Calculated properties

| Crystal | Symmetry | Case | Method | Remark | Result |
|---|---|---|---|---|---|
| Li3YSb2 | P-3m1 | (0001) surface | r2SCAN+rVV10 | - | ionization energy 3.2 eV |
| NaSrPd4 | Cmmm | - | LDA | - | modulus of elasticity in shear 34 GPa; Young's modulus E 90 GPa |
| Ca2HgN2 | I4/mmm | - | r2SCAN+rVV10 | - | formation energy per atom -0.7 eV atom⁻¹ |
| Tl2CuInCl6 | R3 | - | r2SCAN+rVV10 | - | net spin moment 0.0 Bohr magnetons per atom |
| HF + O=C(O)C(F)F (260 °C, 10000 Pa) | - | - | B3LYP-D3(BJ) | the pressure is the additive's, beside 1,000 Pa of HF | TS energy of the additive-assisted pathway on oxide 0.24 eV |
| YInF6 | Pmn2_1 | - | r2SCAN+rVV10 | or more | hole effective mass in the heaviest direction 50 m0 |
| HfO2: the (−111) surface of monoclinic HfO2 with 5 F and 1 H added, and 2 O removed, structure e02c72 | - | - | PBEsol | - | energy relative to the initial configuration -1.63 eV |
| Cs2MgF4 | I4/mmm | - | r2SCAN | - | net spin moment 0.0 Bohr magnetons per atom |
| ReO3-type uranic oxide | - | (100)-oriented surface | r2SCAN+rVV10 | - | ionisation potential from a semi-local functional 7.18 eV; semilocal EA 5.34 eV |
| Ba2PtAu | Fm-3m | (211) surface | r2SCAN | - | surface energy per unit area 0.5 J/m^2 |
| bismuth(III) iodide | Cmcm | (010)-oriented surface | optB86b-vdW | - | surface energy per unit area 0.1 J/m^2 |
| Rh3Ag overlayer on the Rh(111) substrate at 0 °C | - | - | PBE | - | εd − EF -1.82 eV; lowest energy of exchange with the subsurface layer 0.82 eV; energy of CO adsorption -2.00 eV; atop CO C-O stretch 2016 cm⁻¹ |
| CuBe2O2F | P6_3/mmc | - | DD-r2SCANH with spin-orbit coupling | - | excess of the smallest direct bandgap over the fundamental bandgap at the DD-r2SCANH level 0.00 eV |
| strontium digallide | Imma | - | PBEsol | - | volume 23 Å^3/atom |
| CsOs2B2 | I4/mmm | - | r2SCAN+rVV10 | - | formation energy per atom 0.1 eV atom⁻¹ |
| strontium hydride iodide | P4/nmm | - | PBEsol ΔSCF | - | Ce³⁺ Stokes shift 0.48 eV; Ce³⁺ 5d-to-CB energy separation ΔE 1.14 eV |